Formula & Symmetry & System & Functional & Remark & Result \\
\hline
monoclinic LaHf$_2$Cu$_3$In$_6$ & No. 12 & - & HSE06 & - & calculated bandgap energy 0.00 eV \\
CsAgTe & P63/mmc & - & HSE06 & - & calculated bandgap energy 1.50 eV \\
orthorhombic B$_3$AlP$_3$As & No. 38 & under 1.5 GPa & GFN1-xTB (tight binding) & - & atomic volume 14.4 Å³/atom \\
tetragonal LaSnC & No. 129 & - & LDA & - & density of states within about 0.2 eV of the Fermi energy 0.619 states/eV per atom \\
Y2IrSi & Amm2 & - & HISS & - & lowest Γ-point phonon frequency excluding acoustic modes (imaginary reported as negative) 92.56 cm^-1 \\
rhombohedral Ba$_2$SiAl & No. 160 & - & HSE06 & without LO-TO splitting & highest-frequency Γ mode without LO–TO splitting 410 cm^-1 \\
CuInSn2O6 & R3 & - & PBEsol & - & elastic stiffness c44 38.75 GPa; isotropic Poisson ratio (VRH) 0.328; aggregate compressional wave velocity V$_P$ 5.381 km s⁻¹; polycrystalline transverse sound velocity 2.725 km s⁻¹; θ$_D$^el 393.1 K \\
monoclinic ordered WS$_{1.5}$Se$_{0.5}$ & No. 6 & - & vdW-DF-C09 & - & atomic volume 18.2 Å³/atom \\
monoclinic ordered Hf$_{0.5}$Zr$_{0.5}$O$_2$ & No. 7 & -1% (001) biaxial strain & DSH+SOC & - & calculated direct gap E$_g$,dir 6.933 eV \\
orthorhombic IrPt$_2$Cu & No. 47 & - & HISS & - & atomic volume 14.0 Å³/atom \\
CdSn3Te4 & P4/mmm & - & PBEsol & - & incompressibility 49 GPa \\
trigonal MoSnSSe$_3$ & No. 156 & - & HISS+SOC & - & density of states within about 0.2 eV of the Fermi energy 0.190 states/eV per atom \\
Pb2Zn2Se3Te & Cm & - & PBEsol & - & lowest Γ-point phonon frequency excluding acoustic modes (imaginary reported as negative) 32.45 cm^-1 \\
orthorhombic TaRh$_2$ & No. 63 & -2.4% (010) biaxial strain & HISS & - & atomic volume 14.4 Å³/atom \\
orthorhombic W$_3$V & No. 63 & - & r²SCAN & - & EPC constant λ 0.177; mean free path of electrons at 300 K 23.14 nm \\
tetragonal lithium gallium selenide & No. 122 & - & r2SCAN+D4 & - & average high-frequency dielectric constant 5.351; direction-averaged n(0) 2.313; birefringence Δn (n$_e$ − n$_o$) 0.082 \\
rhombohedral ordered GeS$_{0.2}$Te$_{0.8}$ & No. 166 & - & MACE-MPA-0 (machine-learned potential) & - & E$_{form}$ -0.10 eV atom⁻¹ \\
tetragonal VPtAl$_2$ & No. 123 & - & SCAN & - & E$_{form}$ -0.81 eV atom⁻¹ \\
monoclinic Sr$_2$Au$_4$ZnAgAl$_4$ & No. 12 & under 1 GPa & PBEsol & without LO-TO splitting & highest-frequency Γ mode without LO–TO splitting 309 cm^-1 \\
hexagonal Hf$_2$GaP & No. 194 & - & r²SCAN & - & density of states within about 0.2 eV of the Fermi energy 0.357 states/eV per atom \\
triclinic ZnFeP$_2$O$_7$ & No. 1 & - & HISS & - & magnetic moment per atom 0.36 μ_B/atom \\
trigonal In$_2$Ga$_4$As$_3$Sb$_3$ & No. 156 & - & r²SCAN & - & lowest Γ-point phonon frequency excluding acoustic modes (imaginary reported as negative) 28.94 cm^-1 \\
tetragonal SrCuGa$_3$ & No. 107 & - & r²SCAN & - & atomic volume 19.6 Å³/atom \\
B3N2As & C222 & - & AFQMC & - & atomization energy per atom 5.362 eV atom⁻¹ \\